{"formula": "In5Sn4Bi2", "sg": "C2/m", "case": "119Sn Mössbauer spectrum", "xc": "r²SCAN", "average isomer shift relative to CaSnO3 or SnO2 [mm/s]": 2.76}
{"formula": "Ba2ZnSn3", "sg": "Pmm2, #25", "case": "119Sn Mössbauer effect", "xc": "r²SCAN", "average isomer shift relative to CaSnO3 or SnO2 [mm/s]": 1.97}
{"formula": "Sr2Pd3GaSn4", "sg": "P-4m2, #115", "case": "119Sn Mössbauer effect", "xc": "r²SCAN", "average isomer shift relative to CaSnO3 or SnO2 [mm/s]": 1.88}
{"formula": "Sr2Mg4AlSn3", "sg": "P-4m2", "case": "119Sn Mössbauer spectrum", "xc": "r²SCAN", "average isomer shift relative to CaSnO3 or SnO2 [mm/s]": 1.88}
{"formula": "Y2Pd3Sn5", "sg": "Cmc21, #36", "case": "119Sn Mössbauer effect", "xc": "r²SCAN", "average isomer shift relative to CaSnO3 or SnO2 [mm/s]": 1.97}
{"formula": "BaGa2Sn6", "sg": "P4/mmm, #123", "case": "119Sn Mössbauer effect", "xc": "r²SCAN", "average isomer shift relative to CaSnO3 or SnO2 [mm/s]": 2.80}
{"formula": "HfPd12Sn3", "sg": "P4/mmm, #123", "case": "119Sn Mössbauer effect", "xc": "r²SCAN", "average isomer shift relative to CaSnO3 or SnO2 [mm/s]": 1.71}
{"formula": "Ca2CuAu3Sn4", "sg": "P-4m2, #115", "case": "119Sn Mössbauer effect", "xc": "r²SCAN", "average isomer shift relative to CaSnO3 or SnO2 [mm/s]": 1.95}